Computed values

the gas-phase dissociative ionization e⁻ + SnClBr3 → SnBr3 + Cl⁺ + 2 e⁻
functional: r²SCAN-D4//ωB97X-D3(BJ)
remark: not checked against measurements
minimum energy thermochemically required for the reaction at 0 K: 16.41 eV